{"formula": "VAu3", "sg": "Pm-3m, cubic", "xc": "r2SCAN", "largest local moment [Bohr magnetons]": 2.72, "spontaneous magnetization [T]": 0.00, "magnitude of the spin polarisation of the Fermi-level density of states [%]": 0.0, "magnetic energy difference ΔE = E_other − EFM (lowest-energy other order) [meV per magnetic atom]": -38}
{"formula": "Li8GdCu", "sg": "Pmma, orthorhombic", "xc": "r2SCAN", "remark": "the magnetic order is undecided", "largest local moment [Bohr magnetons]": 7.20, "spontaneous magnetization [T]": 0.00, "magnitude of the spin polarisation of the Fermi-level density of states [%]": 0.0, "magnetic energy difference ΔE = E_other − EFM (lowest-energy other order) [meV per magnetic atom]": -2}
{"formula": "CmTlPb2Po4", "sg": "I4/mmm", "xc": "r2SCAN", "largest local moment [Bohr magnetons]": 6.89, "spontaneous magnetization [T]": 0.00, "magnetic energy difference ΔE = E_other − EFM (lowest-energy other order) [meV per magnetic atom]": -4}
{"formula": "NiReO4", "sg": "C2/m", "xc": "r2SCAN", "largest local moment [Bohr magnetons]": 1.55, "spontaneous magnetization [T]": 0.00, "magnetic energy difference ΔE = E_other − EFM (lowest-energy other order) [meV per magnetic atom]": -44}